DFT results

| Crystal | Symmetry | System | Functional | Remark | Result |
|---|---|---|---|---|---|
| O out-diffusion at Si-terminated PtSi(011) | - | b < a < c convention, O at 1.3 atoms/nm², hopping from its ground-state site 2.37 to 4.73 Å deep to that within 2.37 Å | r2SCAN+rVV10 on rescaled rev-vdW-DF2 geometries | not checked against measurements | ZPE-uncorrected overall barrier 0.82 eV |
| further O atom added to Rh(211) with an existing O coverage of 7.9 atoms nm⁻² | - | 1.78 nm² of surface per periodic cell | rev-vdW-DF2 | this method missed its lab check on clean surfaces; the layer rearranges into a higher form than its reference, and a lower one may exist | reaction energy of formation from gaseous H2O and gaseous H2 0.97 eV |
| amorphous gallium zinc oxide with an atomic Ga:Zn ratio of 5:1 | - | O atom (bonded to 2 Ga and 1 Zn; to 2 Ga and 2 Zn without the defect; 2.49 Å from the defect) at an O vacancy holding one H (charge +1; as H on metal; the missing O was bonded to 3 Ga; nearest metals Ga at 1.6 Å, Ga at 2.0 Å, Ga at 3.0 Å, Ga at 3.1 Å and Zn at 3.3 Å) | LAK on r2SCAN geometries | such values missed their lab check; a learned potential made the glass; includes a lasting rearrangement of the glass | C_Q(¹⁷O) 4.62 MHz |
| O-site F dopant in amorphous InGaZnO (In/Ga/Zn = 1/4/1) | - | in charge state +1, fluoride-like F coordinated by Ga at 1.84 and 2.09 Å and Zn at 2.39 Å | r2SCAN meta-GGA | a learned potential made the glass; it settled at another place or with other bonds | highest local vibrational mode frequency of the defect (harmonic, frozen host) 499 cm^-1; Bader charge of that F -0.78 e |
| dissociation of AlH(CH3)2* into Al(CH3)2* and H* on the Al-terminated Al3Ti(110) surface precovered with 17.1 Al atoms/nm² | - | 1.4 nm² of surface per periodic cell | harmonic transition-state theory on optB88-vdW//rev-vdW-DF2 | the same calculation in rev-vdW-DF2 missed its lab check on clean surfaces' barriers | log10 of the forward rate constant in s⁻¹ at 200 °C 7.3; log10 of the forward rate constant in s⁻¹ at 300 °C 8.2; log10 of the forward rate constant in s⁻¹ at 400 °C 8.9; log₁₀(k_−1/s⁻¹), reverse step, per site with θ = 1 for each reacting adsorbate, T = 300 °C 11.0; log10 γ at 300 °C, γ = reaction probability per gas-surface collision 0.0 |
| Sn diffusion along the coincidence interface of Cu(111) with Ta-terminated trigonal Ta2N(0001) | - | commensurate 13:9 interface supercell, rotated 13.9°, Ta2N strained -1.2%/-1.2% | DFT (PBEsol) | the same calculation in r2SCAN missed its lab check; an idealized interface | diffusion barrier of the Sn_CuV_Cu pair along [-101] 1.36 eV; diffusion barrier of the Sn_CuV_Cu pair along [1-21] 1.36 eV |
| HfN | Fm-3m, No. 225 | Rh dissolved, element-rich limits at μ_i = μ_i(pure element) or where a vacancy formation energy reaches zero, other compounds neglected | RPBE on r2SCAN geometries | not checked against measurements | equilibrium E_a for interstitial diffusion from the ground-state site, Hf-rich 5.93 eV; equilibrium E_a for interstitial diffusion from the ground-state site, N-rich 6.51 eV |
| Se impurity at the Σ9 (114)[1-10] symmetric tilt grain boundary in body-centered cubic Mo | - | one segregated atom for every 0.84 nm² of boundary | DFT (PBEsol) | only its sign in r2SCAN was checked against measurements | Rice-Wang embrittlement energy per solute atom, signed negative for embrittlers and positive for cohesion enhancers, solute not redistributed after cleavage -2.39 eV |